r²SCAN run on polar orthorhombic (Pca21) HfO2 with Sr on 6.25% of the cation sites and compensating vacancies on 3.12% of the O sites, with the dopants filling adjacent cation planes in turn, normal to the polar phase's b axis, Hf30Sr2O62 supercell, zero stress (remark: not checked against measurements) finished: a = 5.276 Å, cell parameter b = 5.039 Å, unit-cell dimension along the c axis = 5.109 Å
HSE06 run on an O vacancy with added NH near the interface of amorphous HfO2 on amorphous In2O3, 1.0 Å into the amorphous HfO2 from interface 1 (remark: one site in one model; the passivant doesn't stay bonded at the defect) finished: total spin magnetisation in charge state +2 = 0.00 Bohr magnetons
rev-vdW-DF2 run on a-SiO2 (4.1 OH/nm²), band of the umbrella of CH3 bonded to N (3 modes per cell) at the reacting site after the step O-H* + Hf(NEtMe)4 → O-Hf(NEtMe)3* + HNEtMe, cell area 1.5 nm² (remark: not checked against measurements; one small patch, and a learned potential made the glass; the product may have lower forms) finished: infrared intensity I⊥ (per cell, field perpendicular to the surface plane) = 1.9 km/mol
LAK on r²SCAN geometries run on amorphous In-Ga-Zn-O (In:Ga:Zn = 2:2:1), O atom (bonded to 1 In, 1 Ga and 1 Zn at 1.82 to 2.09 Å), defect-free, melt-quenched sample 5 (remark: such values missed their lab check; a learned potential made the glass) finished: C_Q (e²qQ/h) of ¹⁷O = 4.60 MHz
rev-vdW-DF2 run on 1H-TaS2 monolayer, free-standing, with one top-side S point vacancy and one Rh atom, landing site for approach from below (remark: the same calculation in r2SCAN+rVV10 missed its lab check) finished: height above the mid-plane of the sheet = -1.24 Å
GGA-PBEsol run on Si vacancy on the Hf/Si-terminated (001) surface of FeB-type HfSi, non-reconstructed surface, lowest-γ termination (remark: not checked against measurements; this ideal face wouldn't be stable in equilibrium) finished: effective formation energy with chemical potentials set by the stoichiometric bulk crystal at 300 °C = 1.76 eV
DD-RSH-CAM run on rhombohedral YOF, S_O finished: nearest-neighbor S-Y distance (charge state -1) = 2.51 Å, off-center displacement of S (charge state -1) = 0.34 Å, nearest-neighbor S-Y distance (charge state -2) = 2.53 Å, off-center displacement of S (charge state -2) = 0.36 Å, nearest-neighbor S-Y distance (charge state -3) = 2.54 Å, off-center displacement of S (charge state -3) = 0.39 Å
ωB97M-V//ωB97X-D3(BJ) run on homolytic cleavage of the Zn–Cl bond in gaseous ZnCl (remark: not checked against measurements) finished: bond dissociation energy at 0 K = 2.12 eV
binary-encounter-Bethe (BEB) theory on Hartree-Fock orbitals with an ωB97M-V threshold run on gaseous NHSiMe3, name: trimethylsilylaminyl radical finished: maximum total EI cross section = 13.6 Å²
transition-state theory on RPBE with PBEsol's prefactor run on a single W adatom on Pd(111) (remark: the same calculation in r2SCAN+rVV10 missed its lab check on barriers; the program warned about an electronic state; the slab's magnetism may be an artefact; only a scale, as the barrier is under 3 kT) finished: k_hop per path along the easiest direction (T = 250 °C) = 2.5e+11 s⁻¹, k_hop per path along the easiest direction (T = 400 °C) = 4.1e+11 s⁻¹
DD-r²SCAN + one-dimensional multiphonon theory with HSE06 coupling run on Si, Mo_Si, total magnetic moment 2 μB for q = 0 and 1 μB for q = -1 (remark: such values missed their lab check badly, and real capture can be far faster) finished: electron capture cross section by direct multiphonon emission at 300 K for the defect in charge state 0 = 1.7e-15 cm²
harmonic transition-state theory on RPBE//rev-vdW-DF2 run on the reaction CHC* → C2* + H* on Pt(111) finished: log10(k1/s⁻¹), forward step, T = 200 °C = -2.6, log10(k1/s⁻¹), forward step, T = 300 °C = 0.2, log10(k1/s⁻¹), forward step, T = 400 °C = 2.2, log10 of the reverse reaction rate per site in s⁻¹ at unit coverages and 300 °C = 7.0
optB86b-vdW on r²SCAN geometries run on NbN (P-6m2), Cu_i (remark: not checked against measurements) finished: Cu defect formation energy (reference: elemental bulk Cu) = 6.92 eV
LAK on r²SCAN geometries run on low-density amorphous InGaZnO4 (4.75 g/cm³), H atom (of a hydroxyl; nearest O at 0.962 and 3.14 Å; its O has Ga at 1.98 Å (which has 4 O), In at 2.32 Å (5 O)) at interstitial H (charge -1; as a hydroxyl; nearest metals Ga at 2.6 Å, In at 2.9 Å, In at 3.0 Å, Ga at 3.8 Å and Zn at 3.8 Å) (remark: such values missed their lab check, which had only other elements; a learned potential made the glass; metals trap two of the electrons, and in HSE06 such forms are almost never as stable as charge +1) finished: C_Q(²H) = 0.320 MHz, quadrupolar asymmetry = 0.02
B2GP-PLYP-D3(BJ)//ωB97X-D3(BJ) run on gaseous CuCl(NH2), name: amidochlorocopper (remark: not checked against measurements; the double hybrid and the other functionals disagree) finished: IP_ad (cation rearranges during geometry optimization) = 8.35 eV, vertical EA = 3.49 eV, adiabatic electron affinity (EA_a) = 3.58 eV
r²SCAN molecular dynamics run on ordered Si0.5Ge0.5 (F-43m), knocked-on silicon atom, 4-fold coordinated by Ge, 144 atoms in the cell, 0 K, knock-on direction ≈3° from [-1-1-1] and 68° from an outward bond vector, Ge atom 4.1 Å ahead and 2.1 Å off that line, one run with recoil energy 9.95 eV finished: number of germanium vacancies remaining = 0.00, number of silicon vacancies remaining = 1, residual misplaced atom count (interstitial, shifted or anti-site) = 1, number of same-species replacements = 0.00, final PKA displacement = 4.7 Å
rev-vdW-DF2 run on bond scission of adsorbed SiHCH2CHCH2 that gives CH2CHCH2* and SiH* on the Si-terminated (111) surface of NiSi2 (remark: not checked against measurements) finished: ΔEr (each adsorbed species calculated separately) = 0.38 eV
a mean-field microkinetic model on RPBE//rev-vdW-DF2 (worse than guessing on published processes) run on thermal atomic layer deposition of Rh on Rh(211) from Rh(acac)(CO)2 and H2O, with the metal precursor dosed first, doses: 10 Pa for 2 s then 100 Pa for 10 s, with 5 s purges, acac: acetylacetonate (remark: this model missed its lab check; every site acts as a step edge in the model; the precursor already loosens a ligand as it lands; the model has no sink for the precursor's carbon, so any that stays limits growth; no sign that the precursor is stable; saturation is unsure, as dense layers rebuild the surface) finished: upper temperature limit of the ALD window (scanned from 50 to 400 °C) = 400 °C
HSE06 run on AlAs grown pseudomorphically on GaAs(001), As atom (bonded to 2 Al at 2.45 Å and 2 Ga at 2.46 Å; 0.7 Å into the GaAs from the interface) in a stack (remark: one small model of the interface) finished: ground-state intrinsic atomic orbital charge q_IAO of As = -0.21 e
ωB97M-V//ωB97X-D3(BJ) run on gas-phase dissociation BHMeCl⁻ → BHMe + Cl⁻ (remark: not checked against measurements; the ion is at best metastable) finished: E_diss at 0 K = 1.52 eV
r²SCAN+rVV10 run on initially pristine wurtzite ZnO(10-10) with HBr adsorbed at 0.7 nm⁻², 1.34 nm² surface cell finished: mean QTAIM (Bader) atomic charge in the starting surface, surface Zn subsequently bonded to 1 added Br = 1.24 e, avg. Bader partial charge, surface Zn carrying 1 added Br, after modification = 1.25 e, initial mean bond distance to back-bonded O neighbours, intact bonds, for surface Zn that takes up 1 added Br = 1.888 Å, mean bond distance from surface Zn carrying 1 added Br to its back-bonded O neighbours, intact bonds, after modification = 1.970 Å
r²SCAN run on amorphous In-Ga-Zn-O (In:Ga:Zn = 4:2:3), Zn atom (bonded to 4 O; 2.10 Å from the defect) at an O vacancy (charge +2; the missing O was bonded to 1 In, 1 Ga and 1 Zn; nearest metals Zn at 2.1 Å, Ga at 2.4 Å, In at 2.5 Å, In at 3.0 Å and Zn at 3.0 Å) (remark: not checked against measurements; a learned potential made the glass; without the cell's charged background, about 0.2 eV higher per unit of positive charge; with the core hole its sign may differ) finished: Zn 1s XPS binding energy shift (initial-state approximation) referenced to the mean of all Zn sites in the defect-free film = -0.18 eV, ΔEB(Zn 1s, initial state) with respect to the same site in the defect-free cell = 0.07 eV
r²SCAN+rVV10//rev-vdW-DF2 run on O3 adsorbed on the Ni(111) surface (remark: the same calculation in rev-vdW-DF2 missed its lab check on binding energies; a stray imaginary mode, so a lower structure may lie near; some starts fell apart, so it may be short-lived) finished: G_ads (harmonic), 10 Pa, 200 °C = -2.45 eV, G_ads (harmonic), 10 Pa, 300 °C = -2.20 eV, G_ads (harmonic), 10 Pa, 400 °C = -1.97 eV
transition-state theory on r²SCAN+rVV10 run on Cu(111) (clean surface), dichlorobis(cyclopentadienyl)hafnium adsorbed on a full inhibitor layer of acetylacetone (enol) (bound by Hacac → C5H7O2* + ½ H2; 2.7 per nm²), 1.48 nm² surface unit cell, gas-phase pressure of 10 Pa (remark: not checked against measurements; the inhibitors move aside, over an unknown barrier; with estimated vibrations) finished: log10 of the equilibrium site occupancy (fraction of sites) by the intact molecule at 250 °C, neglecting reactions = -6.6
r²SCAN+rVV10//rev-vdW-DF2 run on bond scission of adsorbed CH2C(C)C(CH2)CH2 that gives CH2CCH2* and CH2CC* on the Al-terminated (100) surface of RuAl (remark: not checked against measurements) finished: ΔEr (each adsorbed species calculated separately) = 0.76 eV
HSE06 on r²SCAN+rVV10 geometries run on t-phase HfO2 (P42/nmc) with 9.38% Pb (cation-site basis) and 4.69% compensating O vacancies (O-site basis), stress-free, Hf29Pb3O61 SQS supercell, one configuration (remark: not checked against measurements; the tetragonal cell is distorted, and is tetragonal only on average) finished: computed energy gap (counting any defect levels) = 4.33 eV
GGA-PBEsol run on polar Pca2₁ phase of HfO2 with 18.8 cat.% Sn, stress-free, one Hf26Sn6O64 SQS, monodomain, 1 = long axis, 3 = polarization direction with fluorite as the nonpolar reference (remark: not checked against measurements; uncertain, as one strain is very soft) finished: piezoelectric strain coefficient d33 = -4.4 pm/V, piezoelectric strain coefficient d31 = -11.9 pm/V, piezoelectric strain coefficient d32 = -0.5 pm/V, piezoelectric strain coefficient d15 = -7.7 pm/V, piezoelectric strain coefficient d24 = 3.7 pm/V
RPBE run on single Mo adatom on the Ta(110) surface whose outermost layer is one-quarter Co (remark: the same calculation in r2SCAN+rVV10 missed its lab check on metal adatoms; the adatom is metastable, as it's lower once it enters or rearranges the surface; the slab's magnetism may be an artefact; the added element's arrangement is assumed) finished: adsorption energy referenced to the isolated gas-phase atom (negative if bound) = -4.888 eV
r²SCAN+rVV10 run on OH-terminated amorphous Al2O3 (7.2 OH nm⁻²), C atom (in C12H33HfN4; bonded to 2 H, N and C; C-N 1.46 Å, C-C 1.53 Å; one of 3 alike) of reacted Hf(NEtMe)4 (turned into C12H33HfN4 (with H from the slab, on O)), adsorbate coverage of 0.45 per nm² (remark: one small patch, and a learned potential made the glass; the surface is metastable, as it has a lower form; other products may be lower) finished: shortest C–H bond length = 1.09 Å, max. C-H bond distance = 1.11 Å, perpendicular height above the outermost heavy atom of the adsorbate-free substrate = 4.3 Å
scalar-relativistic r²SCAN run on an isolated pair of neutral Rh and Te atoms, lowest electronic state found, relative to the separate atoms (remark: not checked against measurements) finished: V(r = 1.4 Å) = 43.53 eV, V(r = 1.5 Å) = 26.80 eV, V(r = 1.6 Å) = 15.69 eV, V(r = 1.8 Å) = 3.942 eV, V(r = 2 Å) = -0.881 eV, V(r = 2.2 Å) = -2.701 eV
LC-ωPBE-D3(BJ)/SMD//B3LYP-D4 run on the aqueous cleavage of the Si-Si bond of Si(OH)2-Si on an edge of a ten-atom cage cut from silicon and capped with H, as on a (100) face (a cluster model of silicon) by OH⁻, 3 further explicit waters, etchant at 1 mol/L, associative path (remark: this method missed its lab check; in ωB97M-V/SMD it lies below a neighboring minimum, so is no barrier from that side) finished: G_rel of the second TS (Si–Si bond rupture, 25 °C, zero at the isolated reactants) = 19.3 kJ/mol
r²SCAN+rVV10 run on P21/c-phase HfO2 with 6.25% of cation sites La, 3.12% of cation sites Ce and 1.56% of O sites vacant to compensate charge, stress-free, Hf29La2CeO63 SQS supercell, one configuration finished: effective number of nearest neighbors of O = 3.3, mean bond length around O = 2.138 Å